First-principles data

In3Ga4P7 [R3m], neutral Ga-on-P antisite (site 7 of 7), 42-atom cell, from the pure elements
functional: r²SCAN+D3(BJ)
remark: doubtful: it includes the strain energy of another functional's geometry
formation enthalpy: 2.46 eV

Ti3Ta2NbRu6 [P4mm], neutral Ti vacancy (site 1 of 3), 24-atom cell, from the pure elements
functional: DFT (PBEsol)
formation enthalpy: 2.32 eV

CrFe4Rh [F-43m, No. 216], neutral chromium-on-iron antisite, 24-atom supercell, referenced to the pure elements
functional: BLYP
remark: doubtful: it includes the strain energy of another functional's geometry
formation enthalpy: 0.30 eV

Mg11NiSr [C2/m, No. 12], neutral vacancy on the nickel sublattice, 52-atom supercell, referenced to the pure elements
functional: DFT (PBEsol)
formation enthalpy: 0.78 eV

ordered Mg0.5Zn0.5La [Fm-3m, No. 225], neutral magnesium-on-lanthanum antisite, 32-atom supercell, referenced to the pure elements
functional: hybrid DFT (HSE06)
remark: doubtful: it includes the strain energy of another functional's geometry
formation enthalpy: 0.63 eV

K2SrSnCl6 [R3], neutral Sr-on-K antisite (site 1 of 2), 30-atom cell, from the pure elements
functional: PET-OMat-S (machine-learned potential)
formation enthalpy: -0.40 eV

Ag3Pt13 [Amm2, No. 38], neutral vacancy on the platinum sublattice (site 6 of 7), 32-atom host supercell, Pt-rich regime
functional: GAM
remark: doubtful: it includes the strain energy of another functional's geometry
formation enthalpy: 1.06 eV

ordered SnS1.5Se0.25Te0.25 [P3m1, No. 156], neutral selenium-on-tin antisite (site 4 of 4), 36-atom supercell, referenced to the pure elements
functional: HSE06+D3(BJ)
remark: doubtful: it includes the strain energy of another functional's geometry
formation enthalpy: 2.92 eV

ordered Rb1.5K0.5NaBi [P3m1, No. 156], neutral interstitial lithium atom, 32-atom supercell, referenced to the pure elements
functional: TM
remark: doubtful: it includes the strain energy of another functional's geometry
formation enthalpy: 0.58 eV

WFe4Zn [F-43m], neutral Fe vacancy, 24-atom cell, from the pure elements
functional: PET-OMat-S (machine-learned potential)
formation enthalpy: 1.38 eV

MgZn7O8 [C2], neutral O vacancy (site 4 of 4), 32-atom cell, from the pure elements
functional: WC
remark: doubtful: it includes the strain energy of another functional's geometry
formation enthalpy: 4.45 eV

Ga3N2P [P3m1, No. 156], neutral vacancy on the gallium sublattice (next to 3 N), 24-atom supercell, referenced to the pure elements
functional: PET-OMAD-S (machine-learned potential)
formation enthalpy: 4.63 eV

Sb5Sc6Se [C2/m, No. 12], neutral interstitial oxygen atom, 36-atom supercell, referenced to the pure elements
functional: DFT (PBEsol)
formation enthalpy: -2.55 eV

Fe3RhCo2 [P4/mmm], neutral Rh vacancy, 24-atom cell, from the pure elements
functional: PET-OMat-S (machine-learned potential)
formation enthalpy: 1.71 eV

CaPtSn [P31m, No. 157], neutral interstitial carbon atom, 27-atom supercell, referenced to the pure elements
functional: DFT-LDA
remark: doubtful: it includes the strain energy of another functional's geometry
formation enthalpy: 2.20 eV

Ga3Mg3Pd2Rh [P-62m, No. 189], neutral rhodium-on-gallium antisite, 27-atom supercell, referenced to the pure elements
functional: hybrid DFT (HSE06)
remark: doubtful: it includes the strain energy of another functional's geometry
formation enthalpy: 0.73 eV

Heusler Fe2GaTi, neutral vacancy on the gallium sublattice, 32-atom supercell, referenced to the pure elements
functional: DFT (r2SCAN)
remark: doubtful: the cell may not be fully relaxed
formation enthalpy: 1.82 eV

Al3GaIn2Sb6 [P-4m2, No. 115], neutral vacancy on the indium sublattice, 24-atom supercell, referenced to the pure elements
functional: AM05
remark: doubtful: it includes the strain energy of another functional's geometry
formation enthalpy: 2.54 eV

HgKNaTe2 [I-4m2, No. 119], neutral vacancy on the potassium sublattice, 25-atom supercell, referenced to the pure elements
functional: MACE-MPA-0 (machine-learned potential)
formation enthalpy: 2.11 eV

In3La12Mg [P4/mmm, No. 123], neutral vacancy on the lanthanum sublattice (site 1 of 5), 32-atom supercell, referenced to the pure elements
functional: PET-MAD-S 1.6 (machine-learned potential)
formation enthalpy: 0.46 eV

Mo5Nb6Pt [C2/m, No. 12], neutral molybdenum-on-niobium antisite (next to 7 Mo, 6 Nb and 1 Pt), 24-atom supercell, referenced to the pure elements
functional: r²SCAN+SOC
remark: doubtful: it includes the strain energy of another functional's geometry
formation enthalpy: 0.46 eV

O6SnSr4 [R-3c, No. 167], neutral vacancy on the strontium sublattice (6-fold site), 44-atom supercell, referenced to the pure elements
functional: MACE-MPA-0 (machine-learned potential)
formation enthalpy: 5.16 eV

ordered In0.6Al0.4N [R-3m, No. 166], neutral vacancy on the indium sublattice (site 1 of 2), 40-atom supercell, referenced to the pure elements
functional: DFT-LDA
remark: doubtful: it includes the strain energy of another functional's geometry
formation enthalpy: 4.26 eV

CdGe2Na6 [C2/m, No. 12], neutral vacancy on the cadmium sublattice, 36-atom supercell, referenced to the pure elements
functional: DFT (PBEsol)
formation enthalpy: 1.09 eV

Al3N2P [Cm, No. 8], neutral vacancy on the phosphorus sublattice (site 1 of 2), 36-atom supercell, referenced to the pure elements
functional: hybrid DFT (HSE06)
remark: doubtful: it includes the strain energy of another functional's geometry
formation enthalpy: 2.04 eV

ZnNi2Se4 [I41/amd], neutral Zn vacancy, 28-atom cell, from the pure elements
functional: PET-OMat-S (machine-learned potential)
formation enthalpy: 0.87 eV

MnRh2Zr [P4/mmm, No. 123], neutral vacancy on the zirconium sublattice, 32-atom supercell, referenced to the pure elements
functional: MACE-MPA-0 (machine-learned potential)
remark: not the ground state
formation enthalpy: 3.26 eV

CNSe2Y4 [P2/m, No. 10], neutral vacancy on the selenium sublattice (site 2 of 2), 32-atom supercell, referenced to the pure elements
functional: DFT (r2SCAN)
formation enthalpy: 4.36 eV

MoS4Ta [R3m, No. 160], neutral vacancy on the sulfur sublattice (site 4 of 4), 24-atom supercell, referenced to the pure elements
functional: rVV10
formation enthalpy: 3.30 eV

LaMg10Pd2 [P-1, No. 2], neutral vacancy on the magnesium sublattice (8-fold site), 26-atom supercell, referenced to the pure elements
functional: AM05
remark: doubtful: it includes the strain energy of another functional's geometry
formation enthalpy: 0.94 eV

AlFe5Ti4 [P4/mmm, No. 123], neutral vacancy on the titanium sublattice (14-fold site), 40-atom supercell, referenced to the pure elements
functional: r²SCAN+rVV10
remark: doubtful: it includes the strain energy of another functional's geometry
formation enthalpy: 4.22 eV

Al2Cu4ScTi [Fddd, No. 70], neutral vacancy on the copper sublattice, 32-atom supercell, referenced to the pure elements
functional: MS-PBEl
remark: doubtful: it includes the strain energy of another functional's geometry
formation enthalpy: 0.94 eV